Relaxed structures from a DFT study of Tc on Al's site in AlN (P63mc)

They can include metastable forms, forms that only their symmetry keeps from distorting, and reference structures, such as a clean host or a free molecule. Many lattices were held, and may come from another functional. Learned potentials proposed many of the starting structures, and made any amorphous part.

A supercell with the defect (79 Al, 80 N and 1 Tc atoms, charge -2, net moment 2 μB), relaxed in HSE06:
160
Lattice="-12.4285 0 0 6.2142 -5.3817 9.9579 -1.5536 13.4542 0" pbc="T T T"
Al -12.454 1.827 0.011
Al -9.296 1.824 0.01
Al -7.743 4.5 0.004
Al -1.574 4.501 0.002
Al -9.307 7.142 0.005
Al -3.126 7.155 0.003
Al -10.858 9.821 0.011
Al -1.57 9.825 0.009
Al -9.302 12.56 0.009
Al -6.214 12.569 0.009
Al -3.127 12.562 0.008
N -10.874 -0.896 1.892
N -7.751 -0.889 1.912
N -4.661 -0.89 1.912
N -1.57 -0.888 1.911
N -9.302 1.809 1.912
N -6.208 1.797 1.9
N -3.113 1.8 1.902
N -0.019 1.81 1.914
N -10.875 4.479 1.899
N -7.756 4.492 1.908
N -4.662 4.487 1.902
N -1.563 4.489 1.905
N -9.313 7.158 1.909
N -6.211 7.176 1.898
N -3.116 7.164 1.907
N -0.002 7.162 1.901
N -10.872 9.839 1.911
N -1.556 9.84 1.909
N -7.765 9.864 1.902
N -4.663 9.867 1.901
Al -10.874 0.872 2.42
Al -10.898 11.671 2.421
Al -1.529 11.672 2.42
Al -7.768 0.896 2.488
Al -4.661 0.898 2.495
Al -1.554 0.897 2.489
Al -9.318 3.59 2.488
Al -6.212 3.585 2.492
Al -3.109 3.589 2.493
Al -0.003 3.591 2.492
Al -10.874 6.271 2.487
Al -7.756 6.28 2.505
Al -4.668 6.279 2.504
Al -1.557 6.278 2.494
Al -9.32 8.964 2.485
Al -6.213 8.968 2.493
Al -3.109 8.968 2.485
Al 0 8.964 2.488
Al -7.768 11.661 2.488
Al -4.66 11.663 2.488
N -9.317 -1.799 4.365
N -6.21 -1.795 4.387
N -3.111 -1.795 4.387
N -0.006 -1.799 4.364
N -7.764 0.899 4.391
N -4.66 0.897 4.396
N -1.557 0.901 4.392
N 1.553 0.905 4.366
N -9.322 3.595 4.387
N -6.212 3.582 4.384
N -3.107 3.588 4.39
N -0.002 3.598 4.396
N -7.757 6.282 4.404
N -4.67 6.279 4.403
N -1.555 6.277 4.389
N 1.553 6.277 4.385
N -9.319 8.965 4.379
N -6.214 8.959 4.396
N -3.11 8.966 4.379
N -0.001 8.962 4.39
Al 1.553 -0.898 4.931
Al -7.774 -0.903 4.962
Al -4.661 -0.903 4.985
Al -1.548 -0.903 4.962
Al -9.327 1.793 4.962
Al -6.215 1.792 4.986
Al -3.107 1.793 4.985
Al 0.006 1.793 4.963
Al -7.764 4.481 4.983
Al -4.664 4.481 4.986
Al -1.557 4.487 4.99
Al 1.557 4.488 4.986
Al -9.321 7.178 4.98
Al -6.213 7.177 5.042
Al -3.108 7.179 4.982
Al 0 7.174 4.983
Al -7.771 9.864 4.977
Al -4.658 9.865 4.977
Al -1.556 9.87 4.963
Al 1.555 9.87 4.962
N -6.23 -3.58 6.856
N -3.09 -3.58 6.856
N 0.001 -3.588 6.868
N 3.106 -3.587 6.868
N -7.772 -0.896 6.867
N -4.66 -0.904 6.886
N -1.548 -0.896 6.866
N 1.552 -0.897 6.853
N -6.213 1.786 6.883
N -3.106 1.787 6.881
N 0.002 1.798 6.87
N 3.104 1.791 6.866
N -7.765 4.463 6.861
N -4.661 4.462 6.862
N -1.558 4.485 6.889
N 1.556 4.488 6.886
N -9.335 7.184 6.859
N -3.094 7.183 6.86
N 0 7.174 6.876
N -6.214 7.174 6.95
Al -6.221 -1.8 7.479
Al -3.099 -1.8 7.48
Al 0.003 -1.795 7.453
Al 3.104 -1.794 7.452
Al -7.773 0.895 7.462
Al -4.66 0.89 7.475
Al -1.548 0.894 7.463
Al 1.553 0.893 7.453
Al -6.214 3.592 7.476
Al -3.113 3.584 7.489
Al 0.001 3.592 7.474
Al 3.112 3.585 7.482
Al -7.803 6.257 7.514
Al -4.625 6.256 7.516
Al -1.558 6.286 7.488
Al 1.558 6.287 7.487
Al -6.214 9.015 7.515
Al -3.115 8.964 7.47
Al 0 8.97 7.46
Al 3.115 8.966 7.469
N -4.662 -4.099 9.313
N -4.357 6.085 9.318
N 4.359 6.09 9.316
N -1.529 -4.47 9.366
N 1.554 -4.474 9.365
N 4.637 -4.467 9.366
N 0.01 -1.792 9.361
N 3.095 -1.785 9.361
N -6.258 -1.74 9.372
N -3.061 -1.74 9.374
N -4.658 0.883 9.374
N -1.53 0.896 9.364
N 1.543 0.883 9.359
N 4.645 0.901 9.366
N -3.078 3.521 9.38
N 3.076 3.529 9.375
N -6.215 3.553 9.37
N 0.002 3.591 9.37
N -1.51 6.288 9.378
N 1.51 6.292 9.378
Tc -6.211 7.199 9.523
Al -4.661 -0.921 9.949
Al 0.007 -3.583 9.954
Al 3.1 -3.579 9.954
Al 1.549 -0.898 9.956
Al -6.216 1.775 9.955
Al 0.006 1.803 9.954
Al -1.562 4.491 9.952
Al 1.562 4.497 9.951
